Calculated properties

Within r2SCAN meta-GGA, V(Rh)⁰ in Ga₆RhLa (P4/mmm, tetragonal) (supercell size: 32 atoms) is found to have an average displacement of first-nearest-neighbor atoms away from the defect site of -0.070 Å and a maximum atomic displacement in the host lattice of 0.070 Å. The (100) surface of SrAgAl2Si (Imm2) (8.4 Å film) was studied in v2-sregTM, where its calculated energy gap equals 0.00 eV. Al₆Cu₃Ru (P3m1, trigonal) was studied in SCAN, where its average DOS within approximately ±0.4 eV of the Fermi level equals 0.211 states/eV per atom. Within DFT (PBEsol), P(C) in ZnHf₂C (P6₃/mmc, hexagonal) (site fraction 1/8) is found to have an average DOS within approximately ±0.4 eV of the Fermi level of 0.608 states/eV per atom. Within r2SCAN meta-GGA, Co(Cu) in CuNa₅O₂S (P4/mmm, tetragonal) (site fraction 1/4) is found to have a calculated widest DOS gap near the Fermi level EF of 1.168 eV and a calculated electronic gap between occupied and empty levels of 1.168 eV. Within HSE06+D3, ZrHfSe₃Te (C2/m, monoclinic) is found to have an average interlayer spacing of 6.547 Å. Within DFT (PBEsol), the (110) surface of Co2PtCu2 (Immm) (6.3 Å film) is found to have a surface energy γ of 1.91 J m-2. The (10-10) surface of PtCu2 (P-3m1) (9.2 Å film) was studied in r2SCAN meta-GGA, where its E_vac − EF equals 4.98 eV. Within HSE06 hybrid DFT, the (10-10) surface of Bi2AsTe (R-3m) (3.9 Å film) (remark: doubtful) is found to have an average DOS within approximately ±0.2 eV of the Fermi level of 0.372 states/eV per atom. Cuᵢ⁰ in MgC₂O₄ (magnesium oxalate) (P2₁/c, monoclinic) (pure-element reservoirs, 28-atom supercell) was studied in MACE-MPA-0 (machine-learned potential), where its energy of formation equals 2.94 eV. InAu₅PdSb (Amm2, orthorhombic) was studied in DFT-LDA, where its average DOS within approximately ±0.4 eV of the Fermi level equals 0.328 states/eV per atom. The (111) face of AuCu3-type In₃Yb (d_slab = 13.2 Å) was studied in r2SCAN meta-GGA, where its surface energy γ equals 0.76 J m-2. F(O) (next to 3 Ge) in ordered Ge₀.₅Si₀.₅O₂ (Pmmm, orthorhombic) (site fraction 1/32) was studied in mBEEF (remark: doubtful: it includes the strain energy of another functional's geometry), where its substitution energy E_sub equals 2.77 eV. TaSn2 (Fddd) was studied in r2SCAN meta-GGA, where its average DOS within approximately ±0.4 eV of the Fermi level equals 0.471 states/eV per atom. Ni(Pd) in Al₄Pd₄Ca₃ (I-42m, tetragonal) (site fraction 1/12) was studied in DFT (PBEsol), where its average DOS within approximately ±0.4 eV of the Fermi level equals 0.485 states/eV per atom. Zn₇HgS₇Te (Pm, monoclinic) was studied in DD-r²SCANH, where its calculated widest DOS gap near the Fermi level EF equals 1.879 eV and its calculated electronic gap between occupied and empty levels equals 1.879 eV. A neutral In interstitial in In7AlSb8 (Amm2) (32-atom cell, from the pure elements) was studied in DFT (PBEsol) (remark: doubtful), where its energy of formation equals 1.44 eV. Within MACE-MPA-0 (machine-learned potential), V7Co6 (R-3m) is found to have a heat of formation of -0.17 eV/atom. V(Hf)⁰ (next to 2 C and 4 N) in TaHf₃C₂N₂ (Cmmm, orthorhombic) (pure-element reservoirs, 32-atom supercell) was studied in DFT-LDA (remark: doubtful: it includes the strain energy of another functional's geometry), where its energy of formation equals 4.23 eV. Within r2SCAN meta-GGA, V(Sc)⁰ (11-fold site) in Sc₄N₂Se₃ (C2/m, monoclinic) (supercell size: 27 atoms) is found to have an average displacement of first-nearest-neighbor atoms away from the defect site of 0.224 Å and a maximum atomic displacement in the host lattice of 0.325 Å. Within r²SCAN+SOC, a neutral Pt vacancy (next to 2 Pd, 8 Pt and 2 Ru) in RuPt6Pd (P4/mmm) (32-atom cell, from the pure elements) (remark: doubtful: it includes the strain energy of another functional's geometry) is found to have an energy of formation of 1.19 eV. Within HSE06 hybrid DFT, Rbᵢ⁰ in CdLiRb₂F₆ (Fm-3m, cubic) (supercell size: 40 atoms) (remark: doubtful: the average over energy may be far from the value at the Fermi level itself, and can even change the other way) is found to have an average DOS within approximately ±0.4 eV of the Fermi level of 0.384 states/eV per atom. A freestanding sheet of TaNaOCl₄ was studied in HSE06 hybrid DFT, where its ionisation energy equals 8.85 eV. AuYCaGe (F-43m, cubic) was studied in DFT (PBEsol), where its lowest zone-center optical phonon frequency (negative if imaginary) equals 63.67 cm^-1. Within HSE06 hybrid DFT, the (10-10) face of AuLiH₂ (R-3m, rhombohedral) (d_slab = 9.1 Å) is found to have a calculated energy gap of 0.82 eV. Within DFT (PBEsol), Ga₂PdRu (Fm-3m, cubic) is found to have a lowest zone-center optical phonon frequency (negative if imaginary) of 161.9 cm^-1. The (10-10) face of CoFe₄ (P-3m1, trigonal) (d_slab = 4.2 Å) was studied in DFT (PBEsol) (remark: doubtful), where its total magnetic moment per atom equals 1.38 μB per atom. Within N12-SX, the (010) surface of Pb4SnS5 (C2/m) (8.3 Å film) is found to have an ionisation energy of 4.67 eV. La substituting for V in B2 VRu (Pm-3m) (1 in 16) was studied in HSE06 hybrid DFT, where its average DOS within approximately ±0.4 eV of the Fermi level equals 0.698 states/eV per atom. In2Sb2SeS (Pm) was studied in rev-vdW-DF2, where its hole effective mass (harmonic mean over directions) equals 0.563 m₀ and its mixing energy relative to InSbSe and InSbS in the Pm structure equals -3.190 meV atom⁻¹. Within DFT-LDA, the (110) face of AlZn₃ (P4/mmm, tetragonal) (d_slab = 5.9 Å) is found to have an E_vac − EF of 4.64 eV. Within PET-OMat-S (machine-learned potential), Ni₂CoMn (P4/mmm, tetragonal) is found to have a C44 of 127.3 GPa and a Poisson's ratio (Voigt–Reuss–Hill average) of 0.273.